Simulation summary

| Compound | Symmetry | Method | Result |
|---|---|---|---|
| In3O5 | P-1 | DFT-r2SCAN | energy of formation -1.62 eV/atom |
| ZnCO3·5H2O | P-1 | r2SCAN+rVV10 | density 2.35 g/cm³; energy above competing phases 26 meV/atom; cohesive energy 3.96 eV/atom |